First-principles data

According to MACE-MPA-0 (machine-learned potential), BaHfV2O8 (P-3m1) has a bulk modulus of 68 GPa.